Simulation summary

With DFT-LDA, we obtain for substitutional Ge on the Ga site (Ge$_\text{Ga}$) in beta-GaS (#194) (+0.8% (0001) epitaxial strain, dopant fraction 1/16) (remark: doubtful: the moment doesn't fit the electron count, so bands are partly filled on this k-mesh) a total magnetization of the cell of 0.554 Bohr magnetons and a largest on-site spin moment of 0.112 Bohr magnetons.
With DFT (PBEsol), we obtain for substitutional Zn on the Ga site (Zn$_\text{Ga}$) in a sheet of GaAlTe$_2$ (biaxial ε$_∥$ = -0.8%, doping level 1 in 9) (remark: doubtful: the moment doesn't fit the electron count, so bands are partly filled on this k-mesh) a total magnetization of the cell of 0.500 Bohr magnetons and a largest on-site spin moment of 0.043 Bohr magnetons.
With DFT-LDA, we obtain for a neutral Ga-on-Se antisite (Ga$_\text{Se}$) (site 1 of 3) in Ga$_4$Se$_3$S (#156) (32 atoms per supercell) (remark: doubtful: the moment doesn't fit the electron count, so bands are partly filled on this k-mesh) a total magnetization of the cell of 0.556 Bohr magnetons and a largest on-site spin moment of 0.176 Bohr magnetons.
Calculations on substitutional Ga on the Si site (Ga$_\text{Si}$) in Ni$_2$SiO$_4$ spinel (25% Ga doping) with r2SCAN meta-GGA yield a total magnetization of the cell of 15 Bohr magnetons and a largest on-site spin moment of 1.626 Bohr magnetons.
Calculations on Mn substituting for Cr (6-fold site) in Cr2F5 (C2/c) (1 in 8) with r2SCAN meta-GGA yield a total magnetization of the cell of 29 Bohr magnetons and a largest on-site spin moment of 4.564 Bohr magnetons.
With DFT (PBEsol), we obtain for a neutral Te-on-Hg antisite (Te$_\text{Hg}$) in HgZn$_2$SeTe$_2$ (#156) (24 atoms per supercell) (remark: doubtful: the moment doesn't fit the electron count, so bands are partly filled on this k-mesh) a total magnetization of the cell of 1.889 Bohr magnetons and a largest on-site spin moment of 0.360 Bohr magnetons.
Calculations on substitutional In on the Sn site (In$_\text{Sn}$) in KRbSn$_2$O$_3$ (#166) (sublattice concentration 1/8) with DFT (PBEsol) (remark: doubtful) yield a total magnetization of the cell of 0.407 Bohr magnetons and a largest on-site spin moment of 0.081 Bohr magnetons.
With r²SCAN+rVV10, we obtain for substitutional Co on the Ag site (Co$_\text{Ag}$) in γ-AgI (sublattice concentration 1/16) (remark: doubtful: the moment doesn't fit the electron count, so bands are partly filled on this k-mesh) a total magnetization of the cell of 2.25 Bohr magnetons and a largest on-site spin moment of 2.066 Bohr magnetons.
With DFT (PBE), we obtain for a neutral vacancy on the S sublattice (V$_\text{S}$) (site 4 of 4) in HfTiS$_4$ (#7) (24 atoms per supercell) a total magnetization of the cell of 2 Bohr magnetons and a largest on-site spin moment of 0.518 Bohr magnetons.
With DFT (PBEsol), we obtain for substitutional Pb on the Cu site (Pb$_\text{Cu}$) in 3R delafossite YCuO$_2$ (sublattice concentration 1/7) a total magnetization of the cell of 1 Bohr magnetons and a largest on-site spin moment of 0.061 Bohr magnetons.
With r2SCAN meta-GGA, we obtain for In substituting for Si in ScVSi2S2 (P4mm) (1 in 8) (remark: doubtful) a total magnetization of the cell of 5.523 Bohr magnetons.
With r²SCAN+rVV10, we obtain for a neutral Fe-on-Si antisite (Fe$_\text{Si}$) in Fe$_4$Si$_3$Ge (#146) (32 atoms per supercell) (remark: doubtful: the moment doesn't fit the electron count, so bands are partly filled on this k-mesh) a total magnetization of the cell of 23.18 Bohr magnetons and a largest on-site spin moment of 2.940 Bohr magnetons.
With DFT (PBE), we obtain for a neutral F self-interstitial (F$_\text{i}$) in CaF$_2$ (#225) (24 atoms per supercell) a total magnetization of the cell of 1 Bohr magnetons and a largest on-site spin moment of 0.447 Bohr magnetons.
Calculations on a neutral vacancy on the N sublattice (V$_\text{N}$) in Li$_3$N (#191) (32 atoms per supercell) with DFT-LDA (remark: doubtful) yield a total magnetization of the cell of 0.157 Bohr magnetons and a largest on-site spin moment of 0.009 Bohr magnetons.
With DFT-LDA, we obtain for Sb substituting for Te (site 2 of 2) in Mg2Hg2SeTe3 (Pmm2) (16.7% Sb) (remark: doubtful) a total magnetization of the cell of 0.475 Bohr magnetons and a largest on-site spin moment of 0.079 Bohr magnetons.
Calculations on substitutional Nb on the W site (Nb$_\text{W}$) in tetragonal WO$_3$ (#129) (25% Nb doping) with DFT (PBE) (remark: doubtful) yield a total magnetization of the cell of 0.147 Bohr magnetons and a largest on-site spin moment of 0.013 Bohr magnetons.
With LAK, we obtain for a neutral vacancy on the Sb sublattice (V$_\text{Sb}$) (site 2 of 2) in In$_4$PSb$_3$ (#25) (32 atoms per supercell) (remark: doubtful: the moment doesn't fit the electron count, so bands are partly filled on this k-mesh) a total magnetization of the cell of 0.750 Bohr magnetons and a largest on-site spin moment of 0.098 Bohr magnetons.
Calculations on a neutral S-on-Ag antisite (S$_\text{Ag}$) in AgCuS (#63) (24 atoms per supercell) with r2SCAN meta-GGA (remark: doubtful) yield a total magnetization of the cell of 0.006 Bohr magnetons and a largest on-site spin moment of 0.000 Bohr magnetons.
Calculations on a neutral vacancy on the Ge sublattice (V$_\text{Ge}$) (4-fold site) in Ge$_4$SnSiN$_8$ (#160) (28 atoms per supercell) with DFT (PBE) yield a total magnetization of the cell of 4 Bohr magnetons and a largest on-site spin moment of 0.302 Bohr magnetons.
Calculations on substitutional Ti on the Sb site (Ti$_\text{Sb}$) (site 2 of 3) in GeBiSb$_3$Se$_7$ (#156) (sublattice concentration 1/12) with rVV10 (remark: doubtful: the moment doesn't fit the electron count, so bands are partly filled on this k-mesh) yield a total magnetization of the cell of 0.769 Bohr magnetons and a largest on-site spin moment of 0.629 Bohr magnetons.
With DFT-LDA, we obtain for neutral H at an interstitial site (H$_\text{i}$) in rutile MgF$_2$ (24 atoms per supercell) a total magnetization of the cell of 1 Bohr magnetons and a largest on-site spin moment of 0.227 Bohr magnetons.
With DFT (PBE), we obtain for substitutional As on the Ge site (As$_\text{Ge}$) in GeSi$_3$ (#156) (-1.5% (0001) epitaxial strain, dopant fraction 1/9) (remark: doubtful) a total magnetization of the cell of 0.022 Bohr magnetons and a largest on-site spin moment of 0.001 Bohr magnetons.
Calculations on a neutral vacancy on the Hg sublattice (V$_\text{Hg}$) in CdHgAsI (#160) (28 atoms per supercell) with PBE0 (remark: doubtful) yield a total magnetization of the cell of 2.001 Bohr magnetons.
With RPBE, we obtain for a neutral B vacancy in a sheet of BN (32-atom cell) a total magnetization of the cell of 3 Bohr magnetons and a largest on-site spin moment of 0.553 Bohr magnetons.
With DFT (PBE), we obtain for substitutional P on the O site (P$_\text{O}$) (site 2 of 3) in thortveitite-type Mg$_2$As$_2$O$_7$ (7.14% P doping) a total magnetization of the cell of 1 Bohr magnetons and a largest on-site spin moment of 0.381 Bohr magnetons.
With DFT (PBE), we obtain for substitutional vanadium on the Ti site in TiSnO$_4$ (#65) (sublattice concentration 1/4) a total magnetization of the cell of 1 Bohr magnetons and a largest on-site spin moment of 0.763 Bohr magnetons.
Calculations on a neutral Ba vacancy in β-BaFe2S4 (I4/m) (28-atom cell) with WC yield a total magnetization of the cell of 0.003 Bohr magnetons and a largest on-site spin moment of 2.408 Bohr magnetons.
With DFT (PBE), we obtain for a neutral Mg vacancy in ilmenite-type MgSnO3 (R-3) (40-atom cell) a total magnetization of the cell of 2 Bohr magnetons and a largest on-site spin moment of 0.328 Bohr magnetons.
Calculations on substitutional N on the O site (N$_\text{O}$) in xenotime YPO$_4$ (sublattice concentration 1/24) with DFT (PBEsol) yield a total magnetization of the cell of 1 Bohr magnetons and a largest on-site spin moment of 0.447 Bohr magnetons.
With PBEsol+D3, we obtain for substitutional Si on the P site (Si$_\text{P}$) in Zn$_2$PI (#160) (sublattice concentration 1/7) (remark: doubtful: the moment doesn't fit the electron count, so bands are partly filled on this k-mesh) a total magnetization of the cell of 0.533 Bohr magnetons and a largest on-site spin moment of 0.124 Bohr magnetons.
Calculations on Si substituting for P in hexagonal Na3P (P63/mmc) (1 in 6) with DFT (PBE) yield a total magnetization of the cell of 1 Bohr magnetons and a largest on-site spin moment of 0.628 Bohr magnetons.
With DFT (PBEsol), we obtain for a neutral vacancy on the Mn sublattice (V$_\text{Mn}$) in K$_2$MnF$_4$ (#139) (28 atoms per supercell) (remark: doubtful: the moment doesn't fit the electron count, so bands are partly filled on this k-mesh) a total magnetization of the cell of 3.689 Bohr magnetons and a largest on-site spin moment of 3.677 Bohr magnetons.